With r2SCAN, we obtain for Na2S5 (R-3) a formation energy of -0.5 eV atom⁻¹. In the lab, Na2S5 (Pnma) shows a formation enthalpy of -410 kJ/mol (298.15 K).
Calculations on Li2AgCd (Fm-3m) with r2SCAN yield a magnetic moment of 0.0 Bohr magnetons per atom.